1. La2CoAl4Ge2 (space group I4/mmm): r2SCAN λ at the reflectance dip 540 nm, reflectivity at the dip wavelength 43 %
2. monoclinic Sb4O5Cl2 (space group P21/c): r²SCAN+rVV10 shifted to the HSE06 gap refractive index at 589 nm in a direction 33° from the a axis 2.20, refractive index at 24° from [001] at a wavelength of 589 nm 2.25, index of refraction along b at a wavelength of 589 nm 2.32